copper (Cu) (space group #225), free-standing 1.14 nm thick (110) film, slab of 9 atomic layers, ordered O adlayer (5.5 atoms/nm²) on the top surface
functional: r²SCAN
perpendicular offset Δz of O above the highest-lying atom of the film: 0.69 Å
shortest O–Cu adsorbate–substrate distance: 1.84 Å